First-principles data

KFePdF6 (space group Pmmm); r2SCAN+U; max. atomic moment: 4.09 μB; saturation magnetization: 0.00 T; magnetic energy difference ΔE = E_other − EFM (lowest-energy other order): -111 meV per magnetic atom